Computed values

Compound & Case & Method & Shortest H–Rh bond length between adsorbate and surface [Å] & Intra-adsorbate H–H bond length [Å] \\
\hline
H₂ on Cl-precovered Rh(211) (5.6 Cl/nm²) & A = 1.07 nm² & rev-vdW-DF2 & 1.72 & 0.89 \\